Simulation summary

Q: What does transition-state theory on optB88-vdW//r²SCAN+rVV10 give for MoCl5 adsorbed on a full inhibitor layer of trichloro(propyl)silane (bound by Si(nPr)Cl3 + H* → SiC3H7Cl2* + HCl; 2.7 per nm²) on amorphous Al₂O₃ with 7.2 OH per 100 Å² of surface (lateral cell area: 1.11 nm²) (remark: not checked against measurements; one patch of a glass that a learned potential made; the slab has a lower form; with estimated vibrations)?
A: The Arrhenius activation energy of molecular desorption (400 °C) is 0.92 eV, the log10 of the rate constant of molecular desorption in s⁻¹ (250 °C) is 7.6, the log10 of the rate constant of molecular desorption in s⁻¹ (400 °C) is 9.6 and the log10 of the rate constant of molecular desorption in s⁻¹ (550 °C) is 10.9.

Task: estimate the transition-state theory on r²SCAN+rVV10 result for RuO4 adsorbed on a full inhibitor layer of butanethiol (bound by BuSH → C4H9S* + ½ H2; 5.6 per nm²) on pristine TiN(100) (lateral cell area: 1.78 nm²) (remark: not checked against measurements; the reference layer relaxed to a lower form; with estimated vibrations).
Answer: Arrhenius activation energy of molecular desorption (250 °C) 0.49 eV, log10 of the prefactor of molecular desorption in s⁻¹ (250 °C) 15.4, log10 of the rate constant of molecular desorption in s⁻¹ (150 °C) 9.5, log10 of the rate constant of molecular desorption in s⁻¹ (250 °C) 10.7 and log10 of the rate constant of molecular desorption in s⁻¹ (350 °C) 11.4

Task: estimate the transition-state theory on rev-vdW-DF2//r²SCAN+rVV10 result for (cyclopentadienyl)tris(dimethylamido)hafnium adsorbed on a full inhibitor layer of pyrrole (bound by pyrrole + OH* → C4H4N* + H2O; 3.3 per nm²), less one molecule per cell, on amorphous HfO₂ with 6.7 OH per 100 Å² of surface (lateral cell area: 1.19 nm²) (remark: not checked against measurements; one patch of a glass that a learned potential made; with estimated vibrations).
Answer: Arrhenius activation energy of molecular desorption (250 °C) 1.12 eV, log10 of the rate constant of molecular desorption in s⁻¹ (150 °C) 5.7, log10 of the rate constant of molecular desorption in s⁻¹ (250 °C) 8.3 and log10 of the rate constant of molecular desorption in s⁻¹ (350 °C) 10.0

Q: What does transition-state theory on optB88-vdW//r²SCAN+rVV10 give for benzaldehyde adsorbed on bare Mo(110) slab (lateral cell area: 1.12 nm²) (remark: not checked against measurements)?
A: The Arrhenius activation energy of molecular desorption (250 °C) is 3.99 eV, the log10 of the rate constant of molecular desorption in s⁻¹ (150 °C) is -27.8, the log10 of the rate constant of molecular desorption in s⁻¹ (250 °C) is -18.7, the log10 of the rate constant of molecular desorption in s⁻¹ (350 °C) is -12.6 and the log10 of the rate constant of molecular desorption in s⁻¹ (450 °C) is -8.2.